Simulation summary

BaCa3F8 in Pm-3m | r²SCAN | wavenumber ν̃ of the most intense IR line 213 1/cm | intensity of the strongest IR band 2620 km/mol | sum of infrared (IR) band intensities 3177 km/mol | highest longitudinal-optic (LO) polar mode frequency 434 1/cm
ordered W0.75Mo0.25 in P4/mmm | r²SCAN | ħω_max 34 meV
Zn3MnSe4 in I-42m, at 600 K | r²SCAN | phonon frequency at which cumulative κ_lat reaches 50% of the total 37 1/cm | phonon frequency at which cumulative κ_lat reaches 90% of the total 99 1/cm
Ca2BN2H in Pnma | r²SCAN | rms vibrational amplitude of N in the a direction at 298 K 0.101 Å | N rms displacement from equilibrium along b, ⟨u_b²⟩^(1/2), at 298 K 0.107 Å | √⟨u_c²⟩ of N at 298 K 0.096 Å | rms vibrational amplitude of H in the a direction at 298 K 0.152 Å | H rms displacement from equilibrium along b, ⟨u_b²⟩^(1/2), at 298 K 0.155 Å | √⟨u_c²⟩ of H at 298 K 0.163 Å
HfCl4 (hafnium(IV) chloride) in P2/c, temperature: 300 K | r2SCAN+rVV10 | κph ∥ a 0.53 W m-1 K-1 | κph ∥ b 0.52 W m-1 K-1 | c-axis lattice thermal conductivity 1.1 W m-1 K-1
AgGaTeS in I2_12_12_1 | r²SCAN | n (E ∥ a) 2.794 | nb 2.858 | n (E ∥ c) 2.816
Hg2ZnTe3 in Cc | r2SCAN + SOC (remark: The undoped crystal's own electrons and holes change the coefficient by 10 μV/K or more up to 10¹⁹ per cm³ at 300 K, up to 10¹⁹ at 600 K and up to 10²⁰ at 900 K, and the second set's often at heavier doping and lower temperature too. Those values, of which some even have their sign reversed, hang on the gap, and on giving electrons and holes the same relaxation time. r2SCAN usually makes a gap too narrow. HSE06 gives these bands a gap of 0.38 eV) | S (undoped, highest-σ direction, 300 K) -68 μV K⁻¹ | S (undoped, highest-σ direction, 600 K) -65 μV K⁻¹ | S (undoped, highest-σ direction, 900 K) -63 μV K⁻¹ | undoped Seebeck coefficient along the second-best conducting direction at 300 K -71 μV K⁻¹ | undoped Seebeck coefficient along the second-best conducting direction at 600 K -70 μV K⁻¹ | undoped Seebeck coefficient along the second-best conducting direction at 900 K -69 μV K⁻¹
Sr3Ge2N2 in P2_1/m, p-type conduction | HSE06 + SOC | Seebeck coefficient S at T = 900 K and doping concentration 1e+18 cm⁻³ -8 μV K⁻¹ | Seebeck coefficient S at T = 900 K and doping concentration 1e+19 cm⁻³ -9 μV K⁻¹ | Seebeck coefficient S at T = 900 K and doping concentration 1e+20 cm⁻³ -9 μV K⁻¹ | Seebeck coefficient S at T = 900 K and doping concentration 1e+21 cm⁻³ -15 μV K⁻¹
CaNb3O6 in Immm | r²SCAN | mean atomic volume 12 Å³/atom
Ba3Se4I2 in C2/c, temperature: 300 K | r2SCAN+rVV10 | lattice component of thermal conductivity (κl) 0.68 W m-1 K-1 | kL (no isotope scattering) 0.68 W m-1 K-1 | lattice thermal conductivity κL for 100 nm grains 0.56 W m-1 K-1 | lattice contribution to the thermal diffusivity 0.60 mm²/s | constant-volume heat capacity 1.13 MJ/(m³ K) | heat-capacity-weighted mean anharmonic linewidth relative to frequency (%) 3.8
chalcopyrite ZnGeSb2 in I-42d | r2SCAN+rVV10 | mean phonon frequency 144 1/cm | θD (from mean phonon frequency) 277 K | largest gap in the phonon spectrum 10 1/cm | zero-point vibrational energy 26.8 meV atom⁻¹ | specific heat at constant volume at 298 K 0.249 J g⁻¹ K⁻¹
Nb2Ru3Sn2 in R3m | r²SCAN | Nb phonon band center 180 1/cm | Ru phonon band center 185 1/cm | Sn phonon band center 159 1/cm
Li5ReN4 in Pmmn, p-type conduction | HSE06 + SOC | Seebeck coefficient S at T = 300 K and doping concentration 1e+18 cm⁻³ 677 μV K⁻¹ | Seebeck coefficient S at T = 300 K and doping concentration 1e+19 cm⁻³ 480 μV K⁻¹ | Seebeck coefficient S at T = 300 K and doping concentration 1e+20 cm⁻³ 293 μV K⁻¹ | Seebeck coefficient S at T = 300 K and doping concentration 1e+21 cm⁻³ 131 μV K⁻¹
ZrTa3C4 in Pm-3m | r²SCAN | ħΩ_p 7.3 eV | root-mean-square Fermi velocity 0.91 ×10⁶ m/s | electron–phonon coupling-weighted log-average phonon energy ħω_log 21 meV | root-mean-square phonon energy ħω_2 weighted by electron–phonon coupling 38 meV | product λ⟨ω²⟩ of electron-phonon coupling strength and mean-square phonon energy 1200 meV² | λ-weighted median phonon energy 16 meV
Gd2OSeF2 in P6_3/m | r²SCAN | root-mean-square displacement of Gd along one axis at 298 K 0.070 Å | root-mean-square displacement of O along one axis at 298 K 0.077 Å | root-mean-square displacement of Se along one axis at 298 K 0.080 Å | root-mean-square displacement of F along one axis at 298 K 0.091 Å
SrCaZnN2 in I4mm | r²SCAN | low-frequency dielectric constant 18